Simulation summary

With HSE06, we obtain for P on Si's site next to vanadium (V, which isn't a vacancy) on Si's site in 4H-SiC [P63mc] (4H polytype, charge 0, spin 1, on the quasi-cubic site of Si and the quasi-cubic site of Si, about C1 symmetry, nucleus: Si with 4 C at 1.85 to 1.90 Å, 3.09 Å from the atom with the most spin) a spin-up minus spin-down electron count in the atom's Voronoi cell of 0.009 electrons, a N_s↑ − N_s↓ in the atom's PAW sphere of 0.003 electrons, a p-projected spin magnetization within the atom's PAW sphere of 0.005 electrons and a d-orbital spin population in the atom's PAW sphere of -0.001 electrons.
With HSE06, we obtain for N_{O}-Ti_{Hf} in m-hafnia (charge +2, spin 1/2, on the O site with 3 Hf at a mean 2.08 Å, about C1 symmetry, nucleus: Hf with 7 O at 2.02 to 2.25 Å, 3.04 Å from the atom with the most spin) a spin-up minus spin-down electron count in the atom's Voronoi cell of 0.011 electrons, a N_s↑ − N_s↓ in the atom's PAW sphere of 0.001 electrons, a p-projected spin magnetization within the atom's PAW sphere of 0.001 electrons and a d-orbital spin population in the atom's PAW sphere of 0.008 electrons.